Simulation summary

Calculations on aqueous Ga-Sb scission with HF as the etching species (Ga(OH)2(H2O)-SbH2 cluster for GaSb) (microsolvated by 3 extra waters, 1 mol/L etchant, metal binds the entering ligand first) with ωB97M-V/SMD//B3LYP-D4 (remark: this method missed its lab check; the change with temperature is unreliable; the metal has fewer neighbors than in many solids, so may react far more easily than its film; the metal may hold too few waters; ωB97M-V's barriers on metals are below measured ones) yield a Gibbs free energy barrier at 80 °C (largest rise from the reactants or any preceding minimum) of 109.9 kJ mol⁻¹ and a base-10 logarithm of the per-bond Eyring rate in s⁻¹ at 80 °C and an etchant concentration of 1 mol L⁻¹ of -3.4. With r2SCAN-D4//ωB97X-D3(BJ), we obtain for the unimolecular decomposition of PH(SiH3)(g) to P(SiH3)(g) and H(g) (remark: not checked against measurements) a 0 K bond dissociation energy of 3.22 eV.